Simulation summary

With RPBE, we obtain for a Si dangling bond back-bonded to three C atoms near the interface of SiO2 on the polar (0001) and (000-1) faces of 4H-SiC (0.8 Å into the 4H-SiC from interface 1, the Si face, (0001), of 4H-SiC against SiO2, total charge 0, reaction: Si-H + H′2 → Si-H′ + HH′) (remark: one path at one site in one model; an end point may not be fully relaxed; the reactants have a lower arrangement; the same calculation in HSE06 missed its lab check) an E(initial) w.r.t. isolated passivated site (q = 0) + gas-phase H2 of 0.41 eV.

With HSE, we obtain for an interstitial O2 molecule in amorphous In-Ga oxide (In:Ga = 1:5) (at a site beside a void where it rests at charge 0 as a triplet O2 molecule, with O bonded to In at 2.55 Å, and O bonded to no metal) (remark: a learned potential made the glass; not checked against measurements, and a related check on crystals missed; one site in one model; includes a lasting rearrangement of the glass) an effective electron correlation energy (U) of 0.43 eV.

Calculations on the reaction O-H* + SbBr3 → O-SbBr2* + HBr (first ligand exchange) on α-cristobalite SiO2(101) with 4.9 Q3 silanols (single Si-OH) per nm² (1.63 nm² cell) with r²SCAN+rVV10 yield a d(H–Br) at the TS (bond formed) of 1.63 Å, a d(Sb–O) at the TS (bond formed) of 2.05 Å, a d(O–H) at the TS (bond cleaved) of 1.30 Å, a d(Sb–Br) at the TS (bond cleaved) of 3.38 Å and a lower-bound estimate of the transition structure's imaginary frequency of 385 cm^-1.

With RPBE ΔSCF on r²SCAN+rVV10 geometries, we obtain for a surface W atom (bonded to H and 10 W, and to C of the adsorbate; level with the adsorbate-free surface's top heavy atom; one of 2 alike) beside the adsorbed product of the step Et* → CH2=CH2* + H* (earlier: Et is adsorbed alone) on W(110) (clean surface) (coverage 0.88 per nm²) (remark: its lab check passed, but had no case like this; the product may have lower forms) a W 4f7/2 core-level binding energy (CLBE, Fermi-level reference, aligned to one measured peak) of 31.22 eV and a ΔBE(W 4f7/2) vs. the substrate peak of -0.17 eV.

Calculations on Sn on Hf's site next to Y on Hf's site in monoclinic HfO2 [P21/c] (in its lowest form at each charge) with HSE (remark: the supercell may bias an open shell's anisotropy; not checked against measurements) yield a lowest eigenvalue of the elastic dipole tensor in charge state +1, with the Fermi level at the VBM (positive for lattice expansion) of 5.2 eV, an elastic dipole P_mid (intermediate eigenvalue, positive for outward expansion of the crystal), charge +1, EF = VBM of 16.4 eV and a largest principal value of the elastic dipole tensor in charge state +1 with the Fermi level at the VBM (positive for lattice expansion) of 18.5 eV.

Calculations on an O atom (bonded to 1 In, 1 Ga and 1 Zn; 2.64 Å from the defect) at interstitial H (charge -1; as a hydroxyl; nearest metals In at 2.5 Å, Zn at 2.6 Å, In at 2.7 Å, In at 2.7 Å and Zn at 2.8 Å) in a-In–Ga–Zn–O with cation ratio In:Ga:Zn = 1:2:1 with LAK on r²SCAN geometries (remark: such values missed their lab check; a learned potential made the glass; it may ionize in a larger cell; metals trap two of the electrons, and in HSE06 such forms are almost never as stable as charge +1; includes a lasting rearrangement of the glass) yield a ¹⁷O quadrupolar coupling constant C_Q of 4.42 MHz.

Calculations on Ti on Mg's site next to a vacancy of O in MgO [Fm-3m] (charge +1, spin 1/2, about C2v symmetry, nucleus: O with 5 Mg at 2.11 to 2.12 Å and 1 Ti at 2.13 Å, 2.13 Å from the atom with the most spin) with DD-PBE0 on HSE06 geometries (remark: the sign means little, as η is near 1) yield a ¹⁷O NQCC of 0.72 MHz.

Calculations on Al on Ge's site next to Si on Ge's site in α-quartz GeO2 [P3121] (charge 0, spin 1/2, about C1 symmetry, nucleus: Ge with 4 O at 1.72 to 1.82 Å, 1.82 Å from the atom with the most spin) with HSE (remark: HSE06, which gave the structure, may spread the hole too far; the isotropic part lacks core polarization) yield a ⁷³Ge Fermi contact hyperfine interaction of 14.5 MHz and an anisotropic ⁷³Ge hyperfine coupling constant b (A∥ = a + 2b) of 0.38 MHz.

Calculations on gaseous Nb(NEt2)2 (name: bis(diethylamido)niobium) with G0W0@ωB97X-D3(BJ)//ωB97X-D3(BJ) (remark: not checked against measurements) yield a BE of occupied level 7 (levels counted from the highest, degeneracies grouped) of 10.8 eV, a BE of occupied level 8 (levels counted from the highest, degeneracies grouped) of 12.3 eV, a BE of occupied level 9 (levels counted from the highest, degeneracies grouped) of 12.5 eV, a BE of occupied level 10 (levels counted from the highest, degeneracies grouped) of 13.0 eV, a BE of occupied level 11 (levels counted from the highest, degeneracies grouped) of 13.1 eV and a BE of occupied level 12 (levels counted from the highest, degeneracies grouped) of 13.6 eV.

Calculations on the second transition state in the aqueous cleavage of the Si-O bond of SiF3-OSiH3 (a cluster model of SiO2) by OH⁻ (1 further explicit water, etchant at 1 mol/L, associative path; at this point: Si-O breaks and H transfer) with ωB97M-V/SMD//B3LYP-D4 yield a Wiberg bond index (WBI) for the Si-O bond to the departing group of 0.12, an IAO net charge q(Si) of the central atom of 2.09 e and a charge of the departing O atom in the intrinsic atomic orbital basis of -1.07 e.

With LAK on r²SCAN geometries, we obtain for a Ga atom (bonded to 4 O; 3.86 Å from the defect) at an O vacancy holding one H (charge +1; as H on metal; the missing O was bonded to 3 Ga; nearest metals Ga at 1.9 Å, Ga at 2.2 Å, Ga at 2.2 Å, Ga at 3.2 Å and Ga at 3.4 Å) in amorphous Ga2O3 (remark: such values missed their lab check; a learned potential made the glass) a ⁷¹Ga quadrupolar coupling constant C_Q of -31.3 MHz.

Calculations on SiMe3(NHSiMe3) adsorbed on Si(110), with one H on each top Si atom (coverage 0.80 per nm², intact) with r²SCAN+rVV10 yield a shortest nonbonded H···Si distance between adsorbate H and surface Si of 3.10 Å.

Calculations on a defect pair of N at the O position and N at the O position (N_O–N_O) in rutile tin dioxide [P42/mnm] (charge +2, spin 1, about C1 symmetry, nucleus: Sn with 5 O at 2.01 to 2.08 Å and 1 N at 2.24 Å, 2.93 Å from the atom with the most spin) with HSE yield a spin-up minus spin-down electron count in the atom's Voronoi cell of 0.041 electrons, a net s-electron spin within the atom's projector augmented-wave sphere of 0.020 electrons, a l = 1 component of the spin population in the atom's PAW sphere of 0.021 electrons, a d-orbital spin population in the atom's PAW sphere of 0.017 electrons and a f component of the site's PAW-sphere spin magnetisation of 0.003 electrons.

With r²SCAN, we obtain for Be on Ga's site next to a vacancy of Sb in zinc-blende GaSb [F-43m] (charge 0, Cs symmetry, local vibrational mode: the 2nd highest of 3, mainly a stretch of Sb-Be) a mode kinetic energy fraction on the defect Be of 0.95, a fraction of the mode's kinetic energy on a Sb atom 2.42 Å from the defect's Be atom of 0.03 and an angle of the mode eigenvector to a ⟨111⟩ axis at the defect's beryllium atom of 20 deg.

Calculations on an N atom (in C9H17N2Zr; bonded to 2 C and Zr; one of 2 alike) of the adsorbed product of the step Ge-H* + ZrCp(NMe2)3 → Ge-Zr(C5H5)(NMe2)2* + HNMe2 on H–Ge(100)(2×1) with one Ge–H bond per dimer atom (coverage 0.78 per nm²) with r²SCAN+rVV10 (remark: the product may have lower forms) yield a N-C bond distance of 1.45 Å, a N-Zr bond distance of 2.04 Å and a height h above the top non-H atom of the adsorbate-free slab of 3.4 Å.

With HSE, we obtain for an N atom (bonded to 3 Ga at 1.84 to 1.87 Å; 2.0 Å from the defect's centre; 4.2 Å into the GaN from the interface at the Ga face (0001) of GaN) at a Ga vacancy (charge +2; spin moment 1 μB; 3.4 Å into the GaN from the interface at the Ga face (0001) of GaN) in a stack of Al2O3 on GaN(0001) (remark: one small model of the interface; the glass has partly ordered; includes a wider rearrangement of the stack; atoms move off their sites) a nitrogen partial atomic charge (IAO scheme, ground state) of -0.91 e.

Calculations on silver impurity atoms dissolved in RuTi [Pm-3m] (rich limits set by the pure elements or spontaneous vacancies, ignoring other compounds) with RPBE on r²SCAN geometries (remark: the same calculation in r2SCAN missed its lab check; this route is in doubt) yield an equilibrium activation energy Q for diffusion via Ru vacancies in the Ru-rich limit, measured from its lowest-energy site of 7.46 eV and a Ti-rich equilibrium activation enthalpy of diffusion via V_Ru, with its most stable site as the zero of energy of 4.61 eV.

With PBEsol on HSE06 geometries, we obtain for Mn at an interstitial site (Mn_i) in zinc-blende Si0.5Ge0.5 [F-43m] (an ordered alloy, charge 0, spin 3/2, about C3v symmetry, nucleus: Ge with 4 Si at 2.38 to 2.40 Å, 4.9 Å from the atom with the most spin) (remark: the ground state is unsure; the isotropic part lacks core polarization) a ⁷³Ge Fermi contact hyperfine interaction of -3.65 MHz and an anisotropic ⁷³Ge hyperfine coupling constant b (A∥ = a + 2b) of -0.64 MHz.

Calculations on Re at the Si position (Re_Si) in WSi2 (tungsten disilicide) [I4/mmm] with r²SCAN (remark: not checked against measurements; may not be converged with the cell's size) yield a solution energy of Re relative to bulk Re and bulk Si of 4.02 eV.

Calculations on Pt at the In position (Pt_In) in ordered In0.5Al0.5P [P-4m2] with HSE yield a highest stable charge state of 1 e and a lowest stable charge state q of -2 e.

With HSE06 on r²SCAN geometries, we obtain for an O atom (bonded to 3 In and 1 Zn; 3.24 Å from the defect) at an O vacancy (charge +2; the missing O was bonded to 2 In and 2 Zn; nearest metals Zn at 2.2 Å, In at 2.2 Å, Zn at 2.6 Å, In at 2.6 Å and Ga at 3.3 Å) in a-In–Ga–Zn–O with cation ratio In:Ga:Zn = 5:1:6 (remark: such values missed their lab check; a learned potential made the glass) a ¹⁷O quadrupolar coupling constant C_Q of 3.87 MHz.

Calculations on the aqueous cleavage of the Ga-As bond of Ga(OH)2(H2O)-AsH2 (a cluster model of GaAs) by H3PO4 (6 further explicit waters, etchant at 1 mol/L, a path on which the metal first binds the new group) with r²SCAN-D4/SMD//B3LYP-D4 (remark: this method missed its lab check; in ωB97M-V/SMD it lies below a neighboring minimum, so is no barrier from that side; the vibrations don't confirm a saddle; includes the metal's uptake of water; the metal may hold too few waters) yield a G(TS3, Ga-As breaking) − ΣG(isolated reactants) at 25 °C of -7.1 kJ/mol.

Calculations on the gas-phase silylation Ta(N(CH3)2)5 + SiH2Cl2 → Ta(N(CH3)2)4(SiHCl2) + HN(CH3)2 with PBE0-D3(BJ)//ωB97X-D3(BJ) (remark: not checked against measurements) yield an enthalpy of reaction at 298 K of 29.3 kJ/mol.

Calculations on the dissociation of [La(C5H7O2)(H2O)7]²⁺ into [La(C5H7O2)(OH)(H2O)4]⁺, H⁺ and 2 H2O in water (ligand, in any protonation state: acetylacetonate) with r²SCAN-D4/SMD//B3LYP-D4 with no outer waters and a literature proton hydration energy (remark: the same calculation in ωB97M-V/SMD missed its lab check; the method's mean absolute error on like measurements is 4.0 log units) yield an acid ionization constant (pK_a) at 25 °C of 13.3.